Calculated properties

DFT-PBEsol predicts that Ir4Bi3SbP4 (No. 1) has a calculated energy band gap of 0.2 eV.
evGW@r²SCAN predicts that MgSc2GeO6 (No. 148) has a calculated energy band gap of 8.2 eV.